First-principles data

crystal & symmetry & case & functional & result & measured \\
\hline
TaPt2SSe5 & P3m1 & +0.8% biaxial strain in the (0001) plane & r2SCAN+D3(BJ) & unit cell dimension a 3.643 angstrom; unit-cell parameter c 16.87 angstrom; density 8.548 g/cm3; average nearest-neighbor distance 2.519 angstrom; minimum first-shell distance around Se 2.487 angstrom; maximum first-shell bond length around selenium 2.622 angstrom & - \\
Al3Ir3TiHf2Mg3 & Imm2, No. 44 & +0.75% biaxial strain in the (001) plane & r2SCAN meta-GGA & unit cell dimension a 4.511 angstrom; b-axis length 13.52 angstrom; unit-cell parameter c 6.283 angstrom; density 9.839 g/cm3; average nearest-neighbor distance 2.702 angstrom; minimum first-shell distance around Al 2.717 angstrom & - \\
Ga4BP4Sb & R3m, No. 160 & at 9 GPa & r2SCAN meta-GGA & unit cell dimension a 3.701 angstrom; unit-cell parameter c 46.37 angstrom; density 4.849 g/cm3; average nearest-neighbor distance 2.253 angstrom; minimum first-shell distance around Ga 2.252 angstrom; maximum first-shell bond length around gallium 2.457 angstrom & - \\
ordered In0.75Al0.25Sb & Pm, No. 6 & - & r2SCAN meta-GGA & unit cell dimension a 7.500 angstrom; b-axis length 4.551 angstrom; unit-cell parameter c 7.887 angstrom; density 5.296 g/cm3; average nearest-neighbor distance 2.756 angstrom; β (conventional cell) 90.02 degrees & - \\
ordered GaP0.6As0.4 & Cm, No. 8 & at 2 GPa & DFT (PBEsol) & unit cell dimension a 12.85 angstrom; b-axis length 3.876 angstrom; unit-cell parameter c 9.491 angstrom; density 4.773 g/cm3; average nearest-neighbor distance 2.353 angstrom; minimum first-shell distance around P 2.333 angstrom & - \\
Zn3Pd & P6_3/mmc, No. 194 & - & r2SCAN meta-GGA & unit cell dimension a 5.408 angstrom; unit-cell parameter c 4.379 angstrom; density 9.058 g/cm3; average nearest-neighbor distance 2.686 angstrom & - \\
CuPt8 & I4/mmm, No. 139 & - & r2SCAN meta-GGA & unit cell dimension a 8.289 angstrom; unit-cell parameter c 3.907 angstrom; density 20.09 g/cm3; average nearest-neighbor distance 2.714 angstrom & - \\
ordered PbS0.5Te0.5 & R-3m, No. 166 & at 2 GPa & r2SCAN+rVV10 & unit cell dimension a 4.346 angstrom; unit-cell parameter c 21.19 angstrom; density 8.249 g/cm3; average nearest-neighbor distance 3.019 angstrom & - \\
B4PBiSb2 & R3m, No. 160 & - & r2SCAN meta-GGA & unit cell dimension a 3.640 angstrom; unit-cell parameter c 35.70 angstrom; density 6.404 g/cm3; average nearest-neighbor distance 2.164 angstrom & - \\
Al2BP3 & P3m1, No. 156 & -0.5% biaxial strain in the (0001) plane & r2SCAN meta-GGA & unit cell dimension a 3.635 angstrom; unit-cell parameter c 9.142 angstrom; density 2.503 g/cm3; average nearest-neighbor distance 2.168 angstrom; minimum first-shell distance around B 1.972 angstrom; maximum first-shell bond length around boron 2.188 angstrom & - \\
Hf2TiS3Se3 & R3 & - & r2SCAN+rVV10 & unit cell dimension a 6.278 angstrom; unit-cell parameter c 18.01 angstrom; density 5.979 g/cm3; average nearest-neighbor distance 2.510 angstrom & - \\
Al5W & R32, No. 155 & +3.6% uniaxial strain along [1-100] & r2SCAN meta-GGA & unit cell dimension a 5.015 angstrom; unit-cell parameter c 13.03 angstrom; density 5.724 g/cm3; average nearest-neighbor distance 2.708 angstrom; minimum first-shell distance around W 2.707 angstrom; maximum first-shell bond length around tungsten 2.934 angstrom & unstrained Al5W (δ, hexagonal, P63): density 5.71 g/cm³ (X-ray) \\
CuCa5 & P4/mmm, No. 123 & - & r2SCAN meta-GGA & unit cell dimension a 3.718 angstrom; unit-cell parameter c 15.38 angstrom; density 2.062 g/cm3; average nearest-neighbor distance 3.420 angstrom; Cu–neighbour distance averaged over the 8 closest atoms 3.121 angstrom & - \\
Ba4N2HBr & R-3m, No. 166 & - & r2SCAN meta-GGA & unit cell dimension a 4.076 angstrom; unit-cell parameter c 44.45 angstrom; density 5.127 g/cm3; average nearest-neighbor distance 2.895 angstrom; minimum first-shell distance around Br 3.448 angstrom; maximum first-shell bond length around bromine 3.448 angstrom & - \\
ordered Sn0.5Ge0.5 & F-43m, No. 216 & - & r2SCAN meta-GGA & unit cell dimension a 6.127 angstrom; density 5.525 g/cm3; average nearest-neighbor distance 2.653 angstrom; minimum first-shell distance around Sn 2.653 angstrom; maximum first-shell bond length around tin 2.653 angstrom & - \\
molybdenum triboride & R-3m, No. 166 & - & r2SCAN meta-GGA & unit cell dimension a 5.206 angstrom; unit-cell parameter c 9.350 angstrom; density 5.829 g/cm3; average nearest-neighbor distance 1.871 angstrom; minimum first-shell distance around B 1.719 angstrom; maximum first-shell bond length around boron 1.743 angstrom & - \\
gallium nitride & - & - & r2SCAN meta-GGA & unit cell dimension a 3.189 angstrom; unit-cell parameter c 5.194 angstrom; density 6.079 g/cm3; average nearest-neighbor distance 1.949 angstrom; Ga–neighbour distance averaged over the 4 closest atoms 1.951 angstrom & a = 3.189, c = 5.185 Å (wurtzite, 298 K), density 6.1 g/cm³ (hexagonal, 293 K) \\
manganese(II) sulfide & I-4m2, No. 119 & - & DFT (PBEsol) & unit cell dimension a 3.835 angstrom; unit-cell parameter c 5.222 angstrom; density 3.761 g/cm3; average nearest-neighbor distance 2.320 angstrom & MnS (α, Fm-3m): density 3.99 g/cm³ (pycnometry) \\
YCdRbBr5Cl & P1, No. 1 & -1% uniaxial strain along [001] & r2SCAN meta-GGA & unit cell dimension a 7.128 angstrom; b-axis length 7.159 angstrom; unit-cell parameter c 7.434 angstrom; density 3.613 g/cm3; average nearest-neighbor distance 2.791 angstrom; minimum first-shell distance around Y 2.630 angstrom & - \\
B2NAs & P-4m2 & -1.6% uniaxial strain along [001] & HSE06 hybrid DFT & unit cell dimension a 2.982 angstrom; unit-cell parameter c 4.199 angstrom; density 4.917 g/cm3; average nearest-neighbor distance 1.768 angstrom; minimum first-shell distance around N 1.702 angstrom; maximum first-shell bond length around nitrogen 1.702 angstrom & - \\
MgCaSb & I4/mmm, No. 139 & - & r2SCAN meta-GGA & unit cell dimension a 4.462 angstrom; unit-cell parameter c 16.14 angstrom; density 3.849 g/cm3; average nearest-neighbor distance 3.124 angstrom & - \\
ordered In0.6Al0.4P0.6As0.4 & Imm2, No. 44 & +2% biaxial strain in the (001) plane & HSE06 hybrid DFT & unit cell dimension a 4.180 angstrom; b-axis length 4.190 angstrom; unit-cell parameter c 28.47 angstrom; density 4.270 g/cm3; average nearest-neighbor distance 2.508 angstrom; minimum first-shell distance around P 2.427 angstrom & - \\
SnCdCu2Se3Te & Cm, No. 8 & -1.5% biaxial strain in the (010) plane & r2SCAN meta-GGA & unit cell dimension a 8.304 angstrom; b-axis length 8.519 angstrom; unit-cell parameter c 7.074 angstrom; density 5.886 g/cm3; average nearest-neighbor distance 2.480 angstrom; minimum first-shell distance around Sn 2.576 angstrom & - \\
CaS2O6 & R3, No. 146 & - & r2SCAN+D3(BJ) & unit cell dimension a 5.583 angstrom; density 2.205 g/cm3; average nearest-neighbor distance 1.558 angstrom & - \\